NbWS4 in Pmmn, neutral W vacancy, 24-atom cell
functional: PBE+D3(BJ)
mean outward shift of the defect site's first shell of neighbours: 0.068 Å
largest shift of a host atom: 0.122 Å

WMoS2Se2 in Pm, No. 6
functional: PBE+D3(BJ)
volume: 18.5 Å³/atom

Ba2GeSe2S2 in P2_1/m, No. 11
functional: DFT (r2SCAN)
remark: doubtful
hole mass (harmonic mean over directions): 0.474 m_e

cubic perovskite BaRuO3
functional: RPBE
density of states within about 0.4 eV of the Fermi level: 0.549 states/eV per atom
spin polarisation near the Fermi level: -3.76 %
largest spin moment on one atom: 1.218 μB

calcite-type SrCO3 in R-3c, No. 167, Mg atom occupying a Sr lattice site (Mg_{Sr}), 1 of 8 replaced
functional: SevenNet-l3i5+D3(BJ) (machine-learned potential)
substitution energy: 1.78 eV

LiSb in P4/mmm, Au substituting for Li, 1 in 16
functional: DFT (r2SCAN)
remark: doubtful
density of states within about 0.4 eV of the Fermi level: 0.339 states/eV per atom

body-centered tetragonal In, (001) facet, d_slab = 15.7 Å
functional: DFT (r2SCAN)
mean distance to the nearest neighbour: 3.282 Å
distance between the film's outermost nuclei: 13.52 Å
shortest distance between two atoms: 3.270 Å

Pt3PdSi4 in Pm, No. 6, neutral N at an interstitial site (N_{i}), 32-atom supercell, referenced to the pure elements
functional: DFT (r2SCAN)
formation energy: 1.14 eV